- 4H-SiC (P63mc), Ta on Si's site, 4H polytype, charge -1, spin 1, on the quasi-cubic site of Si, about C3v symmetry, nucleus: Si with 4 C at 1.84 to 1.92 Å, 2.89 Å from the atom with the most spin, mean of 3 alike: DD-PBE0 on HSE06 geometries (remark: the isotropic part lacks core polarization) isotropic ²⁹Si hyperfine coupling a -27.0 MHz, axial ²⁹Si hyperfine coupling b (A∥ = a + 2b) -0.34 MHz
- diamond cubic Si, (Te<sub>Si</sub>–Zn<sub>Si</sub>) defect complex, charge +1, spin 1/2, about Cs symmetry, nucleus: Si with 4 Si at 2.35 to 2.36 Å, 3.78 Å from the atom with the most spin, mean of 2 alike: PBEsol on HSE06 geometries (remark: probably depends on the cell's size; the isotropic part lacks core polarization) isotropic ²⁹Si hyperfine coupling a -2.67 MHz, axial ²⁹Si hyperfine coupling b (A∥ = a + 2b) -1.81 MHz